First-principles data

[GGA-PBEsol] cubic GaCoMnTa [#216]: density of states within about 0.4 eV of the Fermi level = 0.505 states/eV per atom
[rVV10] Nb4S3Se5 [P3m1], +1.2% uniaxial strain along [1-100]: density of states within about 0.4 eV of the Fermi level = 0.750 states/eV per atom, energy relative to the unstrained cell = 1.288 meV/atom, uniaxial stress, positive in tension = 1.454 GPa
[GGA-PBEsol] Zn4Hf4BiSb3 [I4mm]: density of states within about 0.4 eV of the Fermi level = 0.394 states/eV per atom, highest zone-centre vibration of the computed cell = 186.4 cm⁻¹, energy of mixing from ZnHfBi and ZnHfSb in the P4/nmm structure = 4.662 meV/atom
[HISS] Sr2Mg2Zn3AgSi4 [Cm]: density of states within about 0.4 eV of the Fermi level = 0.188 states/eV per atom
[v2-sregTM] MnZnCo2Se4 [P-42m]: density of states within about 0.4 eV of the Fermi level = 0.637 states/eV per atom, spin polarisation near the Fermi level = -4.05 %, largest spin moment on one atom = 4.071 μB
[WC] orthorhombic Au3Pd [#69]: density of states within about 0.4 eV of the Fermi level = 0.346 states/eV per atom
[r²SCAN+rVV10] Pt5S3Se5Te2 [P3m1]: density of states within about 0.4 eV of the Fermi level = 0.241 states/eV per atom
[HSE] tetragonal Rh2IrV [#123]: density of states within about 0.4 eV of the Fermi level = 0.388 states/eV per atom, highest zone-centre vibration of the computed cell = 289.0 cm⁻¹, energy of mixing from VIr3 and VRh3 in the Pm-3m structure = -5.656 meV/atom
[r²SCAN+D3(BJ)] triclinic AgAs2F12 [#2]: density of states within about 0.4 eV of the Fermi level = 0.195 states/eV per atom, highest zone-centre vibration of the computed cell = 762.0 cm⁻¹
[LDA] tetragonal Ru2Nb3Ta3 [#107]: density of states within about 0.4 eV of the Fermi level = 0.645 states/eV per atom, energy of mixing from Ta3Ru and Nb3Ru in the P4/mmm structure = 8.120 meV/atom
[GGA-PBEsol] monoclinic Al3TaZr5C3 [#8]: density of states within about 0.4 eV of the Fermi level = 0.452 states/eV per atom, shear modulus (Hill average) = 95.35 GPa, Young's modulus (Hill average) = 232.4 GPa, highest zone-centre vibration of the computed cell = 641.5 cm⁻¹, energy of mixing from Zr2AlC and Ta2AlC in the R3m structure = -11.33 meV/atom, Poisson's ratio (Hill average) = 0.219
[r²SCAN] MoCo4Rh2Ga [P4/mmm]: density of states within about 0.4 eV of the Fermi level = 0.964 states/eV per atom, highest zone-centre vibration of the computed cell = 262.3 cm⁻¹, energy of mixing from MoRh6Ga and MoCo6Ga in the P4/mmm structure = 32.98 meV/atom
[r²SCAN] orthorhombic Zr4SiGe [#74]: density of states within about 0.4 eV of the Fermi level = 0.688 states/eV per atom
[HSEsol] tetragonal Al8NiNb2 [#123]: density of states within about 0.4 eV of the Fermi level = 0.397 states/eV per atom
[HSE12s] orthorhombic Ta2TiC2 [#71]: density of states within about 0.4 eV of the Fermi level = 0.345 states/eV per atom
[optB88-vdW] trigonal Mo2Nb2Se5Te3 [#156]: density of states within about 0.4 eV of the Fermi level = 0.456 states/eV per atom, spin polarisation near the Fermi level = -2.06 %, largest spin moment on one atom = 0.213 μB
[WC] rhombohedral Bi6Ag3PtNi2 [#148], -0.5% biaxial strain in the (0001) plane: density of states within about 0.4 eV of the Fermi level = 0.403 states/eV per atom
[r²SCAN] trigonal V3Hf3C2N4 [#156]: density of states within about 0.4 eV of the Fermi level = 0.537 states/eV per atom
[HSE] trigonal MoZrN2 [#149], on the lattice of TiMoN2: density of states within about 0.4 eV of the Fermi level = 0.204 states/eV per atom
[WC] tetragonal Be3Fe [#123], -0.8% uniaxial strain along [110] (remark: not the ground state): density of states within about 0.4 eV of the Fermi level = 0.513 states/eV per atom, largest spin moment on one atom = 0.983 μB
[HSE] orthorhombic CuHf [#67]: density of states within about 0.4 eV of the Fermi level = 0.430 states/eV per atom
[HSE] AgMg3Zn2 [Amm2]: density of states within about 0.4 eV of the Fermi level = 0.229 states/eV per atom, highest zone-centre vibration of the computed cell = 283.4 cm⁻¹, energy of mixing from AgZn5 and AgMg5 in the P-62m structure = -32.92 meV/atom
[HSE] tetragonal PbRh4La4Si3 [#107]: density of states within about 0.4 eV of the Fermi level = 0.379 states/eV per atom
[optB86b-vdW] tetragonal PdAgNi2Ti8 [#139]: density of states within about 0.4 eV of the Fermi level = 0.821 states/eV per atom
[SCAN+rVV10] cubic copper(II) sulphide [#216]: density of states within about 0.4 eV of the Fermi level = 0.732 states/eV per atom
[MS2] hexagonal Al5Ti [#182]: density of states within about 0.4 eV of the Fermi level = 0.616 states/eV per atom, spin polarisation near the Fermi level = -6.38 %, largest spin moment on one atom = 0.502 μB
[r²SCAN] IrRhPt10 [I4/mmm], at 3 GPa: density of states within about 0.4 eV of the Fermi level = 1.407 states/eV per atom
[HSE] orthorhombic CuYSi [#63]: density of states within about 0.4 eV of the Fermi level = 0.264 states/eV per atom
[vdW-DF-cx] tetragonal ZrHfC2 [#123]: density of states within about 0.4 eV of the Fermi level = 0.150 states/eV per atom
[r²SCAN] monoclinic AlPt [#10]: density of states within about 0.4 eV of the Fermi level = 0.320 states/eV per atom, highest zone-centre vibration of the computed cell = 305.1 cm⁻¹
[GGA-PBEsol] orthorhombic CuMoTiHf [#44]: density of states within about 0.4 eV of the Fermi level = 0.744 states/eV per atom
[GGA-PBEsol] tetragonal Zr2Sb [#129]: density of states within about 0.4 eV of the Fermi level = 0.666 states/eV per atom, highest zone-centre vibration of the computed cell = 270.1 cm⁻¹